DFT results

We ran DFT (r2SCAN) on Heusler MnPd2Ge and found that its shear elastic modulus is 24 GPa and its Young's modulus (Y) is 68 GPa. When TaCuK2Se4 (Fddd, #70) is calculated with r2SCAN+rVV10, the shear elastic modulus is 10 GPa and the Young's modulus (Y) is 27 GPa.